| formula | case | theory | remark | result |
|---|---|---|---|---|
| the aqueous equilibrium [Zr(H3SiO4)(OH)(H2O)6]²⁺ + H4SiO4 ⇌ [Zr(H3SiO4)2(H2O)6]²⁺ + H2O | ligand, in any protonation state: silicate | ωB97M-V/SMD//B3LYP-D4 with 12 explicit outer waters | not checked against measurements, and ωB97M-V/SMD's mean absolute error on binding constants is 2.5 log units | log10 of the equilibrium constant at 25 °C 2.8; standard Gibbs energy of reaction at 25 °C -15.8 kJ/mol |
| Hf(OH)₄(H₂O)₂ + C₇H₅NO₄ = Hf(C₇H₃NO₄)(OH)₂(H₂O)₂ + 2 H₂O (aqueous) | ligand, in any protonation state: dipicolinate | ωB97M-V/SMD//B3LYP-D4 with 12 explicit outer waters | not checked against measurements, and ωB97M-V/SMD's mean absolute error on binding constants is 2.5 log units | log10 of the equilibrium constant at 25 °C 20.8; standard Gibbs energy of reaction at 25 °C -118.5 kJ/mol |
| complexation equilibrium [Hf(HPO₄)(H₂O)₆]²⁺ + H₃PO₄ ⇄ [Hf(H₂PO₄)₂(H₂O)₆]²⁺ in water | ligand, in any protonation state: phosphate | LC-ωPBE-D3(BJ)/SMD//B3LYP-D4 with no outer waters | not checked against measurements, and ωB97M-V/SMD's mean absolute error on binding constants is 9.3 log units | log10 of the equilibrium constant at 25 °C 7.3 |
| the aqueous equilibrium [WO3(OH)]⁻ + C7H6O3 ⇌ [WO2(C7H4O3)(OH)(H2O)]⁻ | ligand, in any protonation state: salicylate | DLPNO-CCSD(T)/CBS//B3LYP-D4 plus ωB97M-V/SMD solvation with no outer waters | not checked against measurements, and ωB97M-V/SMD's mean absolute error on binding constants is 9.3 log units | log10 of the equilibrium constant at 25 °C 1.5 |
| complexation reaction [Pt(OH)₄(H₂O)₂] + C₂H₃N₃ ⇌ [Pt(C₂H₃N₃)(OH)₄(H₂O)] + H₂O in aqueous medium | ligand, in any protonation state: 1,2,4-triazole | ωB97M-V/SMD//B3LYP-D4 with no outer waters | not checked against measurements, and ωB97M-V/SMD's mean absolute error on binding constants is 9.3 log units | log10 of the equilibrium constant at 25 °C 7.5; standard Gibbs energy of reaction at 25 °C -42.7 kJ/mol |
| Sn(C₆H₄O₂)(OH)₂(H₂O)₂ + C₆H₆O₂ = Sn(C₆H₄O₂)₂(H₂O)₂ + 2 H₂O (aqueous) | ligand, in any protonation state: catecholate | PBE0-D3(BJ)/SMD//B3LYP-D4 with no outer waters | not checked against measurements, and ωB97M-V/SMD's mean absolute error on binding constants is 9.3 log units | log10 of the equilibrium constant at 25 °C 1.8 |
| the aqueous equilibrium [Pt(OH)4(H2O)2] + C5H8O2 ⇌ [Pt(C5H7O2)(OH)3(H2O)2] + H2O | ligand, in any protonation state: acetylacetonate | DLPNO-CCSD(T)/CBS//B3LYP-D4 plus ωB97M-V/SMD solvation with no outer waters | not checked against measurements, and ωB97M-V/SMD's mean absolute error on binding constants is 9.3 log units | log10 of the equilibrium constant at 25 °C 9.2 |
| reaction [Ge(OH)₄] + C₆H₆O₃ ⇌ [Ge(C₆H₅O₃)(OH)₃(H₂O)] in aqueous solution | ligand, in any protonation state: maltolate | ωB97M-V/SMD//B3LYP-D4 with 12 explicit outer waters plus a DLPNO-CCSD(T) correction found without them | not checked against measurements, and ωB97M-V/SMD's mean absolute error on binding constants is 2.5 log units | log10 of the equilibrium constant at 25 °C 2.6 |